compound, space group, functional, effective mass of electrons [m₀]
C₁₆H₁₃NO₃S, No. 2, r2SCAN+rVV10, 14.00
Na₂BiInO₄, No. 10, r²SCAN, 0.60